{"compound": "Si_Ni defect 1.4 Å beneath the Al-terminated (100) surface of NiAl", "method": "rev-vdW-DF2", "remark": "metastable, as the impurity lies over 1 eV lower away from the site", "height of Si above the clean surface's top atoms [Å]": -1.52, "displacement of Si from the lattice site [Å]": 0.26, "distance from Si to the nearest Al [Å]": 2.49, "distance from Si to the nearest Ni [Å]": 2.56, "Bader charge of Si [e]": -1.51, "largest displacement of a host atom [Å]": 0.30}